First-principles data

r²SCAN predicts that Ca₅TaN₄F₂ (Amm2, No. 38) has a mean net atomic charge of Ca from Bader analysis of 1.45 e, a mean net atomic charge of Ta from Bader analysis of 2.36 e and a mean net atomic charge of N from Bader analysis of -1.86 e.
r²SCAN predicts that SrB₂O₄ (strontium metaborate) (Pbcn, No. 60) has a mean net atomic charge of Sr from Bader analysis of 1.68 e, a mean net atomic charge of B from Bader analysis of 2.42 e and a mean net atomic charge of O from Bader analysis of -1.63 e.
r²SCAN predicts that YAgIn₂ (P4/mmm, No. 123) has a mean net atomic charge of Y from Bader analysis of 1.54 e, a mean net atomic charge of Ag from Bader analysis of -0.67 e and a mean net atomic charge of In from Bader analysis of -0.43 e.
r2SCAN+rVV10 predicts that C₂H₈Cl₂N₄O₂Zn (P-1, No. 2) has a mean net atomic charge of Zn from Bader analysis of 1.26 e, a mean net atomic charge of C from Bader analysis of 2.04 e, a mean net atomic charge of O from Bader analysis of -1.28 e, a mean net atomic charge of N from Bader analysis of -1.31 e, a mean net atomic charge of H from Bader analysis of 0.48 e and a mean net atomic charge of Cl from Bader analysis of -0.68 e.
r²SCAN gives Li₂CeFeH₈ (P2/m, No. 10) a mean net atomic charge of Li from Bader analysis of 0.87 e, a mean net atomic charge of Ce from Bader analysis of 1.92 e, a mean net atomic charge of Fe from Bader analysis of 0.56 e and a mean net atomic charge of H from Bader analysis of -0.53 e.
r²SCAN predicts that BaPa2F11 (Ibam) has a mean net atomic charge of Ba from Bader analysis of 1.79 e, a mean net atomic charge of Pa from Bader analysis of 3.15 e and a mean net atomic charge of F from Bader analysis of -0.74 e.
r²SCAN predicts that ZrP₂S₆ (P4₂/m, No. 84) has a mean net atomic charge of Zr from Bader analysis of 2.18 e, a mean net atomic charge of P from Bader analysis of 1.40 e and a mean net atomic charge of S from Bader analysis of -0.83 e.
r²SCAN predicts that LaRh₂Ge₂ (P4/nmm, No. 129) has a mean net atomic charge of La from Bader analysis of 1.60 e, a mean net atomic charge of Rh from Bader analysis of -0.81 e and a mean net atomic charge of Ge from Bader analysis of 0.00 e.
r²SCAN predicts that CaMgAmNbO6 (Pc) has a mean net atomic charge of Ca from Bader analysis of 1.61 e, a mean net atomic charge of Mg from Bader analysis of 1.76 e, a mean net atomic charge of Am from Bader analysis of 2.09 e, a mean net atomic charge of Nb from Bader analysis of 2.83 e and a mean net atomic charge of O from Bader analysis of -1.38 e.
r²SCAN predicts that SrPtGe₂Si (I4mm, No. 107) has a mean net atomic charge of Sr from Bader analysis of 1.41 e, a mean net atomic charge of Pt from Bader analysis of -1.37 e, a mean net atomic charge of Ge from Bader analysis of -0.03 e and a mean net atomic charge of Si from Bader analysis of 0.02 e.
r²SCAN gives LaPtZnAl2 (P4/nmm) a mean net atomic charge of La from Bader analysis of 1.55 e, a mean net atomic charge of Pt from Bader analysis of -3.23 e, a mean net atomic charge of Zn from Bader analysis of -0.92 e and a mean net atomic charge of Al from Bader analysis of 1.30 e.
r²SCAN predicts that La5AgAu4 (P4/mmm) has a mean net atomic charge of La from Bader analysis of 1.46 e, a mean net atomic charge of Ag from Bader analysis of -1.23 e and a mean net atomic charge of Au from Bader analysis of -1.52 e.